the reaction HCOOH* → HCOO* + H* on Mo(321) precovered with 1.2 C6H6 per nm², 1.67 nm² cell by harmonic transition-state theory on r2SCAN+rVV10//rev-vdW-DF2 (remark: the same calculation in rev-vdW-DF2 missed its lab check on clean surfaces' barriers; any barrier to entering the layer is left out) => log10 of the unblocked reaction probability per gas-surface encounter at 300 °C (no blocking by the layer) 0.0
β-Si₃N₄ [#176], Pb substitutional on Si (Pb_Si), neutral charge state by r2SCAN + T-matrix (remark: not checked against measurements; this method makes the pure crystal's conductivity far too high) => lowest phonon scattering resonance frequency (sharp or broad) from phase-shift analysis 2.5 THz
4H-SiC, Ta substitutional on Si (Ta_Si), 4H polytype, charge -1, spin 1, on the quasi-cubic site of Si, about C3v symmetry, nucleus: Si with 4 C at 1.83 to 1.90 Å, 3.14 Å from the atom with the most spin, mean of 6 alike by DFT-HSE06 (remark: the isotropic part lacks core polarization) => eigenvalue of A(²⁹Si) closest to zero -24.8 MHz, ²⁹Si principal hyperfine coupling constant (intermediate in magnitude) -25.4 MHz, ²⁹Si principal hyperfine coupling constant of largest magnitude -28.6 MHz
a-InGaZnO (In:Ga:Zn = 2:1:1), O atom (neighbours In at 2.08 Å (which has 6 O), In at 2.09 Å (6 O), In at 2.16 Å (6 O)), defect-free, melt-quenched sample 8, broadened by 1 eV, energy scale aligned to the experimental peak of ZnO by LAK with a full core hole on r2SCAN geometries (remark: not checked against measurements; a learned potential made the glass) => O K-edge absorption intensity at the top of peak 1 of 2 (as a cross section) 1.01 Mb, O K-edge absorption cross section at the 2nd of 2 peaks 0.76 Mb
SrF₂ (111) surface, reaction Sr* + 2 F* + HI(g) → Sr vacancy + SrFI(g) + HF(g) at a top Sr atom (originally bonded to 7 F), periodic surface cell, 1.29 nm² in area by ωB97M-V//r2SCAN+rVV10 (remark: r2SCAN+rVV10 missed its lab check on which materials etch) => net reaction energy per atom removed 6.36 eV
TiN(001)/a-Ta₂O₅/TiN(001) stack, Ta atom (bonded to 5 O at 1.94 to 2.23 Å and 1 N at 2.01 Å; 2.1 Å into the amorphous Ta2O5 from the electrode's outer plane) in a stack by PBEsol ΔSCF on r2SCAN geometries (remark: atoms' shifts narrowly missed their lab check; one small model of the interface; a final state screened by an electron from the metal, up to 1 eV under the poorly screened one; the oxide's binding energies are probably too high) => Ta 4f BE shift vs. TaF₅(g) (solid from E_F, gas from E_vac) -10.54 eV
cubic TaC [#225], dissolved Be, element-rich limits at μ_i = μ_i(pure element) or where a vacancy formation energy reaches zero, other compounds neglected by RPBE on r2SCAN geometries (remark: the same calculation in r2SCAN missed its lab check) => activation energy for C-vacancy-mediated diffusion at equilibrium under Ta-rich conditions, referenced to the most stable site 2.59 eV, activation energy for C-vacancy-mediated diffusion at equilibrium under C-rich conditions, referenced to the most stable site 3.43 eV
low-cristobalite SiO₂(101) (single-silanol coverage: 4.9 nm⁻²), those unreacted O-H bonds that were held in place (5 per cell) around the step O-SiMe3* + SiH2Cl2 → O-SiH2Cl* + SiMe3Cl (earlier: SiMe3(NMe2) binds at O-H and loses NMe2 as HNMe2), computational cell 1.6 nm² in area by finite-field PBEsol (remark: not checked against measurements; each bond is taken as a local mode) => ΣI_IR of their stretches (before the step, E ∥ surface normal) 21 km/mol
α-PbO₂-type TiO₂ supercell of 16 formula units with 1 Ti replaced by La and another 1 by V, relaxed to zero stress, lowest-energy configuration sampled, SG P1 by HSE06 on r2SCAN+rVV10 geometries (remark: not checked against measurements; the α-PbO2-type cell is partly reconstructed; the α-PbO2-type cell's phonons weren't tested) => computed band gap E_g 3.46 eV
amorphous In-Zn oxide (In:Zn = 5:1), O atom (bonded to 4 In at 2.14 to 2.29 Å), defect-free, quenched sample 3 by HSE06 on r2SCAN geometries (remark: such values missed their lab check; a learned potential made the glass) => ¹⁷O quadrupolar coupling constant C_Q 1.68 MHz
Rh(MeCp)(chd) adsorbed on Rh(211) precovered with 7.9 O per nm², 1.78 nm² cell, chd: 1,3-cyclohexadiene by r2SCAN+rVV10//rev-vdW-DF2 (remark: the same calculation in rev-vdW-DF2 missed its lab check on clean surfaces; the layer rearranges into a higher form than its reference, and a lower one may exist; an adsorbate's ring lies on the surface, and has nearly left its metal; the slab's lower magnetic state isn't used; it binds differently on the clean surface) => change in E_ads with respect to the pristine surface (positive = less strongly bound) 2.03 eV
molybdenum at the symmetric [1̄11] tilt boundary Σ7 (321) of fcc iridium, boundary loaded with 1.21 solute atoms per nm² by RPBE (remark: the same calculation in r2SCAN missed its lab check; the solute's site lies off the boundary plane) => min. E_seg, E(most stable segregation site) − E(most stable site in bulk Ir) -0.01 eV
Sb_3 cluster on a 1T-PtSe₂ monolayer, most stable three-dimensional or standing geometry by r2SCAN+rVV10 => shortest Sb-Sb distance in the cluster 2.68 Å, distance to the nearest surface Se atom 2.60 Å, net Bader charge of the cluster 0.39 e, cluster-projected net spin moment, Hirshfeld scheme 0.3 μB, binding energy of the cluster to the surface, relative to the free cluster in the same frozen geometry (positive if bound) 1.32 eV
the aqueous cleavage of the Hf-O bond of Hf(OH)3-OHf(OH)3 (a cluster model of HfO2) by acid hydrolysis with H3O⁺, 2 further explicit waters, etchant at 1 mol/L, hydrolysis by PBE0-D3(BJ)/SMD//B3LYP-D4 (remark: this method missed its lab check; includes the metal's uptake of water; the metal may hold too few waters; forms with a further bridge, which can be much lower, were left out) => ΔG(separated reactants → reactant complex) at 25 °C -89.4 kJ/mol, ΔG_TS relative to the free reactants for Hf–O bond scission at 25 °C -40.3 kJ/mol, relative free energy of the product complex (PC) at 25 °C, with the sum of the isolated reactants set to zero -54.9 kJ/mol
rutile GeO₂:F (P42/mnm) with F_O on 1.04% of O sites, 7.5×10²⁰ cm⁻³, periodic neutral impurities, r2SCAN lattice of the undoped host, spin-orbit coupling neglected by DFT-r2SCAN (remark: not checked against measurements) => free electrons per dopant 1
ZrHfO₄ [#2], In substitutional on Zr (In_Zr), ordered phase of the alloy by DFT-r2SCAN (remark: this charge state isn't settled) => Bader charge on In for defect charge state q = +3 2.05 e